Computed values

MGGAC predicts that the (10-10) surface of NiAs-type AlP in P63/mmc (15.5 Å film) has a calculated band gap of 0.00 eV. Experimentally, bulk AlP (zincblende, F-43m) has a band gap of 2.4 eV (indirect).

DFT-r2SCAN predicts that orthorhombic Ca$_{2}$Pd$_{2}$Cu (100) in #43 (9.6-Å-thick slab) has a mean distance to the nearest neighbour of 2.668 Å, a distance between the film's outermost nuclei of 8.771 Å and a shortest distance between two atoms of 2.465 Å.

DFT-r2SCAN predicts that the (010) surface of CuCdAlTe3 in Cm (4.3 Å film) has a calculated band gap of 1.96 eV.

SevenNet-0 (machine-learned potential) predicts that a neutral In vacancy (site 2 of 2) in Ti12PtIn3 in P4/mmm (32-atom cell, from the pure elements) has a formation energy of 2.63 eV.